Ti<sub>7</sub>VO<sub>8</sub>(SO<sub>4</sub>)<sub>8</sub> (P1, No. 1) by r²SCAN (remark: the magnetic order is undecided) => maximum local moment m<sub>max</sub> 0.69 μB, net magnetization 0.02 T, E(lowest non-FM order) − E(FM) 0.0 meV per magnetic atom